Simulation summary

At the hybrid DFT (HSE06) level, an O vacancy with added 2 H near the interface of SiO2 on the polar faces of 4H-SiC (depth 5.0 Å from interface 1 into amorphous SiO2, 4H-SiC Si face (0001)) (remark: one site in one model; shallow levels aren't counted) shows a charge state of lowest formation energy for E_F from E_v to E_c of 4H-SiC of 0.00 e.
According to r²SCAN+rVV10//rev-vdW-DF2, the N2H4* → 2 NH2* step on Ru(0001) bearing an adlayer of 2.9 CH2CHCH2/nm² (slab area 1.02 × 10⁻¹⁴ cm² per cell) (remark: the same calculation in rev-vdW-DF2 missed its lab check on clean surfaces' barriers; any barrier to entering the layer is left out) has a saddle-point energy with respect to the gaseous reactant of -0.95 eV.
According to rev-vdW-DF2, SiH3Cl* dissociation to SiH2Cl* + H* on the (111) face of Si-terminated NiSi2 carrying 7.8 CO per nm² (slab area 1.15 × 10⁻¹⁴ cm² per cell) (remark: this method missed its lab check on clean surfaces' barriers; the surface itself rearranges; the layer rearranges into a lower form than its reference; an adsorbed state may be short-lived; the layer has a lower arrangement that the search missed; counts from the reactant's rearranged layer; the layer is metastable) has an E_a from the adsorbed reactant of 1.01 eV.
According to r²SCAN + Landauer transport, the Mn-decorated Σ9 (114)[1-10] symmetric tilt grain boundary in fcc Ir (Ir-site substitution, solute areal density 0.8 nm⁻²) (remark: this method missed its lab check on pure metals' clean boundaries; a lower structure may exist; what a magnetic solute adds depends strongly on the functional; may not be converged) has an added area-specific resistance vs. the undoped boundary of 0.029 fΩ m², an areal resistance of 0.579 fΩ m², an average electron reflection coefficient of 54.2 % and a G/A (Landauer) of 0.9360 ×10¹⁵ S/m².